VNb2Mn3 in P4/mmm
functional: HSE06
density of states within about 0.2 eV of the Fermi level: 0.197 states/eV per atom

In4NAs2Bi in P3m1
functional: HSE06
density of states within about 0.2 eV of the Fermi level: 0.148 states/eV per atom

ordered ScAl₀.₂₅Ga₀.₇₅ in Cm, at 5 GPa
functional: HSE06
density of states within about 0.2 eV of the Fermi level: 0.682 states/eV per atom

Au-Cu-Co-Sn compound AuCuCoSn in P3m1
functional: PBEsol
density of states within about 0.2 eV of the Fermi level: 0.640 states/eV per atom
mean Fermi velocity: 3.488 10⁵ m/s
shear modulus (Hill average): 17.23 GPa
Young's modulus (Hill average): 49.33 GPa
elastic constant C11: 140.4 GPa
elastic constant C12: 123.2 GPa

rhodium zinc silicide Rh₂ZnSi₂ in P4/mbm
functional: HSE06
density of states within about 0.2 eV of the Fermi level: 0.309 states/eV per atom

lanthanum copper arsenide LaCuAs in P6̄m2
functional: LDA
density of states within about 0.2 eV of the Fermi level: 0.876 states/eV per atom
mean Fermi velocity: 2.806 10⁵ m/s

Nb3Rh in Pm-3n
functional: vdW-DF3-opt1
density of states within about 0.2 eV of the Fermi level: 0.812 states/eV per atom

mercury phosphide HgP₂ in P6₃/mmc, at 2 GPa
functional: vdW-DF
remark: doubtful: it relaxed to a cell whose proportions differ from the given one's by over 8%
density of states within about 0.2 eV of the Fermi level: 0.118 states/eV per atom

hexagonal FeGe
functional: LDA
density of states within about 0.2 eV of the Fermi level: 0.900 states/eV per atom
spin polarisation near the Fermi level: -21.72 %
largest spin moment on one atom: 1.673 μB
measured: ordered moment 1.67 μB (hexagonal, for Fe, 4.2 K)

indium telluride In₄Te₃ in R3̄m
functional: mTASK
density of states within about 0.2 eV of the Fermi level: 0.399 states/eV per atom

Ta₃Zr₂CN₄ in P3m1
functional: HSE06
density of states within about 0.2 eV of the Fermi level: 0.416 states/eV per atom

ordered ZrIn₀.₅Ga₀.₅ in P4/mmm
functional: HISS
density of states within about 0.2 eV of the Fermi level: 0.422 states/eV per atom
mean Fermi velocity: 6.188 10⁵ m/s
shear modulus (Hill average): 63.79 GPa
Young's modulus (Hill average): 160.7 GPa
elastic constant C11: 198.6 GPa
elastic constant C12: 68.93 GPa

yttrium platinum boride YPt₆B₂ in P6/mmm, on the lattice of CaPt6B2
functional: mBEEF
density of states within about 0.2 eV of the Fermi level: 0.279 states/eV per atom

Sr₂YScAg₄Zn₂ in C222
functional: LDA
density of states within about 0.2 eV of the Fermi level: 0.896 states/eV per atom

WNi3 in P63/mmc
functional: AM05
density of states within about 0.2 eV of the Fermi level: 0.961 states/eV per atom

Sc4PSe3 in Pm-3m
functional: PBEsol
remark: doubtful
density of states within about 0.2 eV of the Fermi level: 0.469 states/eV per atom

Ir in R-3m
functional: MS0
density of states within about 0.2 eV of the Fermi level: 0.972 states/eV per atom
mean Fermi velocity: 5.777 10⁵ m/s

Nb-Ni-Ga compound NbNi₄Ga in C2/m, +2% biaxial strain in the (010) plane
functional: r²SCAN
density of states within about 0.2 eV of the Fermi level: 0.730 states/eV per atom
energy relative to the unstrained cell: 4.230 meV/atom
mean in-plane stress, positive in tension: 2.444 GPa

palladium platinum telluride PdPtTe₂ in Pmmm
functional: PBEsol
density of states within about 0.2 eV of the Fermi level: 0.167 states/eV per atom
mean Fermi velocity: 5.365 10⁵ m/s
shear modulus (Hill average): 11.38 GPa
Young's modulus (Hill average): 32.62 GPa
Poisson's ratio (Hill average): 0.433
longitudinal speed of sound in a polycrystal: 3.308 km/s

Ba4Zn in I4/m
functional: PBEsol
density of states within about 0.2 eV of the Fermi level: 1.240 states/eV per atom
shear modulus (Hill average): 7.79 GPa
Young's modulus (Hill average): 19.23 GPa
elastic constant C11: 18.38 GPa
elastic constant C12: 10.53 GPa
elastic constant C13: 5.45 GPa

Rh4CuAl5 in P4/mmm
functional: HSE06
density of states within about 0.2 eV of the Fermi level: 0.177 states/eV per atom

ZrVS₃Se in P3m1
functional: rev-vdW-DF2
density of states within about 0.2 eV of the Fermi level: 0.331 states/eV per atom
spin polarisation near the Fermi level: 70.60 %
largest spin moment on one atom: 1.110 μB

Rh-Al compound Rh₃Al in P6₃/mmc
functional: r²SCAN
density of states within about 0.2 eV of the Fermi level: 0.693 states/eV per atom

Ir-Rh-Al compound Ir₂RhAl₃ in Cmmm, -2% biaxial strain in the (001) plane
functional: r²SCAN
remark: doubtful: the average over energy may be far from the value at the Fermi level itself, and can even change the other way
density of states within about 0.2 eV of the Fermi level: 0.274 states/eV per atom